DFT results

Formula & Symmetry & System & Theory & Result \\
\hline
MgTi$_{3}$O$_{4}$ & Pm$\bar{3}$m & - & r2SCAN+U & compression modulus 167 GPa \\
Zn$_{3}$In$_{4}$Te$_{9}$ & C2 & light: sun, lifetime: 1, gap: HSE06, bands: semilocal & AMSET (on r2SCAN's bands) & μ$_{n}$ in the cell 286.6 cm² V⁻¹ s⁻¹; hole mobility in the cell 95.4 cm² V⁻¹ s⁻¹ \\
Ba$_{4}$CeIr$_{2}$O$_{12}$ & R$\bar{3}$m & - & DFT (r2SCAN) & elastic shear modulus 51 GPa; E 132 GPa \\
ZnTi$_{2}$GeS$_{6}$ & Pm & - & r2SCAN+rVV10 & calculated density 3.53 g cm⁻³; formation energy ΔE$_{cp}$ relative to the most competing phases 52 meV/atom; cohesive energy 4.52 eV/atom; density of states at the Fermi level 0.16 per eV per atom \\
Mn$_{5}$CP$_{2}$ & Pmna & - & r2SCAN+rVV10 & heat of formation -0.29 eV/atom \\
Pr2RuO5 & P4/n & - & DFT (r2SCAN) & heat of formation -2.72 eV/atom \\
YCrNbO$_{7}$ & P$\bar{1}$ & - & r2SCAN+rVV10 & calculated energy band gap 1.70 eV \\
Li$_{7}$CdMn$_{6}$Se$_{7}$Br$_{7}$ & P3 & - & r2SCAN+U+rVV10 & maximum on-site magnetic moment 4.38 Bohr magnetons; magnetization 0.00 T; ferromagnetic stabilization energy relative to the lowest competing magnetic order -44 meV per magnetic atom \\
Sc$_{3}$Ge$_{2}$ & P2$_{1}$/c & - & DFT (r2SCAN) & net magnetic moment μ 0.00 Bohr magnetons per atom \\
Li$_{8}$Ti$_{9}$C$_{79}$ & Cmmm & - & DFT (r2SCAN) & net magnetic moment μ 0.00 Bohr magnetons per atom \\
CaCd7Al4As4S8 & R3m & - & r2SCAN+rVV10 & cell volume per atom 24.5 Å³ per atom \\
NiPd$_{2}$Zn & P4/mmm & - & DFT (r2SCAN) & elastic shear modulus 45 GPa; E 124 GPa \\